DFT results

VTaCN (space group P-6m2)
functional: MACE-MPA-0 (machine-learned potential)
volume: 12 A^3/atom

CoNiCuGa2 (space group P3m1)
functional: PET-OMat-S (machine-learned potential)
bulk modulus B0: 130 GPa

monoclinic Zr2TiS3H3I3 (space group Cm)
functional: r2SCAN+D3(BJ)-ATM
remark: without LO-TO splitting
maximum zone-center phonon frequency (no LO-TO splitting): 1165 cm⁻¹

Pt4Ag (space group I4/m)
functional: MACE-MPA-0 (machine-learned potential)
lowest q = 0 optical phonon frequency ν_opt (minus sign if imaginary): 83.32 cm⁻¹

cubic LaYCuZn (space group F-43m), at the lattice parameters of LaYAgZn
functional: DFT-LDA
theoretical bandgap energy: 0.0 eV

trigonal Zr3S2Se4 (space group P-3m1)
functional: rVV10
theoretical direct band gap: 0.889 eV

LaNiIn3 (space group I-4m2)
functional: DFT (r2SCAN)
remark: without LO-TO splitting
maximum zone-center phonon frequency (no LO-TO splitting): 188 cm⁻¹

trigonal In2GaP2Sb (space group P3m1)
functional: PET-OMat-S (machine-learned potential)
bulk modulus B0: 49 GPa

orthorhombic In3P2Sb (space group Imm2)
functional: PET-MAD-S 1.6 (machine-learned potential)
θD from elastic constants: 244.7 K

tetragonal BaCo2Si2 (space group I4/mmm)
functional: DFT (PBEsol)
lowest q = 0 optical phonon frequency ν_opt (minus sign if imaginary): 119.5 cm⁻¹
ρph(300 K) in the ab plane: 26.61 uOhm cm
phonon-limited resistivity along the c axis at 300 K: 13.05 uOhm cm
electron-phonon coupling strength λ: 0.175
electron mean free path λ (300 K): 12.72 nm

tetragonal CuZn2GaTe4 (space group I-42m), +1.6% (100) biaxial strain, out-of-plane dimension fixed
functional: optB88-vdW
theoretical direct band gap: 0.313 eV

orthorhombic ordered Ba0.5Sr0.5LaAu4 (space group Immm)
functional: WC
remark: doubtful: it includes the strain energy of another functional's geometry
formation energy: -0.7 eV per atom

hexagonal ScTaN2 (space group P63/mmc)
functional: TM
volume: 11 A^3/atom

monoclinic calcium pyrophosphate (Ca2P2O7) (space group C2/m)
functional: DFT (PBEsol)
bulk modulus B0: 96 GPa

cubic YLu3Ni4Sb4 (space group P-43m)
functional: DFT (PBEsol)
remark: doubtful: the gap is so narrow that the bands may be inverted
effective mass of electrons: 0.71 m_0

monoclinic magnesium silicon nitride (MgSiN2) (space group Cm)
functional: vdW-DF2
volume: 11 A^3/atom